Calculations on HZO [I4₁/a] ((001) in-plane biaxial strain of +3%, no out-of-plane cell relaxation) with r2SCAN meta-GGA yield a mean distance to the nearest neighbour of 2.071 Å, a shortest distance from Hf to its first shell of neighbours of 2.061 Å and a longest distance from Hf to its first shell of neighbours of 2.061 Å.
Calculations on the potassium tantalum niobium oxide K₂TaNbO₆ [R3m] ((0001) in-plane biaxial strain of +2.25%, no out-of-plane cell relaxation) with DFT (PBE) yield a mean distance to the nearest neighbour of 2.089 Å, a shortest distance from O to its first shell of neighbours of 1.908 Å and a longest distance from O to its first shell of neighbours of 2.208 Å.
Calculations on Na₃SI [R3] (cell parameters taken from Ag₃SI) with DFT (PBE) yield a mean distance to the nearest neighbour of 2.644 Å and a mean distance from the Na site to its 2 nearest neighbours of 2.474 Å.
With rVV10, we obtain for the tin cadmium oxide Sn₃CdO₄ [P4mm] (cell parameters taken from Sn₃MgO₄) a mean distance to the nearest neighbour of 2.238 Å and a mean distance from the Cd site to its 4 nearest neighbours of 2.214 Å.
With DFT-LDA, we obtain for ZrSi5N8 [I-4] (+1.5% biaxial strain in the (001) plane, other dimensions held) a mean distance to the nearest neighbour of 1.763 Å, a shortest distance from Si to its first shell of neighbours of 1.711 Å and a longest distance from Si to its first shell of neighbours of 1.824 Å.
With DFT (PBE), we obtain for titanium orthosilicate [P2] ((010) in-plane biaxial strain of +3%, no out-of-plane cell relaxation) a mean distance to the nearest neighbour of 1.699 Å, a shortest distance from Si to its first shell of neighbours of 1.645 Å and a longest distance from Si to its first shell of neighbours of 1.651 Å.
Calculations on a two-dimensional crystal of Sn₂GeCdO₄ with DFT (PBEsol) yield a mean distance to the nearest neighbour of 2.092 Å, a height between the outermost atoms of 2.217 Å, a lattice constant a of 4.194 Å and a mean distance from the Cd site to its 4 nearest neighbours of 2.178 Å.
With DFT (PBE), we obtain for the molybdenum germanide MoGe [P2₁3] ((001) in-plane biaxial strain of +2%, no out-of-plane cell relaxation) a mean distance to the nearest neighbour of 2.530 Å, a shortest distance from Ge to its first shell of neighbours of 2.530 Å and a longest distance from Ge to its first shell of neighbours of 3.149 Å.